First-principles data

Calculations on Sr3Pd2Cu3 (Cmcm) with r2SCAN yield a formation energy per atom of -0.30 eV per atom.

With r2SCAN, we obtain for Cr5N6 (P63/mcm) a color coordinate L* of 75, an a* value of -1, a b* value of 2 and a CIE 1976 a,b chroma of 2.

Calculations on ordered Hf0.5Ti1.5N (P-3m1) with r2SCAN yield a ρλ figure of merit along the worst transport axis of 16.7 ×10⁻¹⁶ Ω m².

Calculations on CoNi7 (P-6m2) with r2SCAN yield a ⟨q_Bader⟩(Co) of 0.21 e and a ⟨q_Bader⟩(Ni) of -0.03 e.

Calculations on La2Fe14C (P42/mnm) with r2SCAN yield a formation energy per atom of 0.04 eV per atom.

Calculations on HfNbSi2As2 (P4mm) with r2SCAN yield a mean imaginary part of the interband dielectric function from 800 to 2500 nm of 19.

Calculations on Mg3Pt4Ga4 (Immm) with r2SCAN yield a color coordinate L* of 83, an a* value of 0.00, a b* value of 7 and a CIE 1976 a,b chroma of 7.

Calculations on CaSO4·2H2O (C2/c) with r²SCAN+rVV10 yield an elastic constant C11 of 114 GPa, an elastic constant C12 of 28.9 GPa, an elastic constant C13 of 22.8 GPa, an elastic constant C22 of 82.8 GPa, an elastic constant C23 of 52.0 GPa and an elastic constant C33 of 75.2 GPa.

Calculations on Y3Co2In3 (Amm2) with r2SCAN yield an electric field gradient Vzz at Co of -3.03 ×10²¹ V/m², an EFG asymmetry parameter η at the Co site of 0.97, a Co quadrupolar coupling magnitude of 30.8 MHz and a highest nuclear quadrupole resonance frequency of cobalt of 5.94 MHz.

With r2SCAN, we obtain for Mn2Pd8Zn (C2/m) a 3d-projected local density of states at the Fermi level per eV per manganese atom of 0.12, a 4d-projected local density of states at the Fermi level per eV per palladium atom of 0.51 and a 3d-projected local density of states at the Fermi level per eV per zinc atom of 0.005.

Calculations on ZnAl2Se3S (P1) with r2SCAN yield an occupation n_3d per Zn atom of 10, an occupied Zn 3d band center relative to the valence band maximum of -6.15 eV, an occupation n_3p per Al atom of 1.6, an occupation n_4p per Se atom of 4.7, an occupied Se 4p band center relative to the valence band maximum of -2.06 eV and an occupation n_3p per S atom of 4.9.

Calculations on GeAsP (P1) with r²SCAN+rVV10 yield a distance between nearest phosphorus atoms of 2.22 angstrom, a NN As–P separation of 2.32 angstrom and a NN Ge–P separation of 2.35 angstrom.

Calculations on ScHfP2 (R-3m) with r2SCAN yield a bulk modulus of 125 GPa.

Calculations on Ti6NbZn (P4/mmm) with r2SCAN yield a magnetic moment of 0.00 μB per atom.

Calculations on BaPdSn2 (Cmcm) with r2SCAN yield a bulk modulus of 58 GPa.

Calculations on ScCu4Ag (F-43m) with r2SCAN (remark: metallic, and in good metals electrons carry most of the heat) yield a Pugh's ductility index (B/G) of 2.56, a longitudinal acoustic velocity of 4.97 km/s, a shear-wave speed cs of 2.52 km/s, a mean sound velocity vm of 2.82 km/s, a characteristic Debye temperature Θ of 350 K and a minimum phonon thermal conductivity of 0.96 W/(m·K).